When CoPd in R-3m (at 10 GPa) is calculated with r²SCAN, the unit-cell edge length a is 2.621 angstrom, the length of lattice vector c is 12.65 angstrom, the density is 10.95 g/cm^3, the avg. NN distance r_NN is 2.595 angstrom and the mean distance between the palladium site and the 12 closest atoms is 2.608 angstrom.